First-principles data

Q: What does PBE+D3 give for a sheet of SnBeS2 [Cm] (1 layer) (remark: doubtful)?
A: The E_vac − E_CBM is 4.12 eV.